{"formula": "YLu3S8", "sg": "P1", "xc": "r2SCAN", "hole mass (harmonic mean over directions) [m_e]": 0.855, "shear modulus (Hill average) [GPa]": 36.43, "Young's modulus (Hill average) [GPa]": 94.80, "Poisson's ratio (Hill average)": 0.301, "longitudinal speed of sound in a polycrystal [km/s]": 4.829}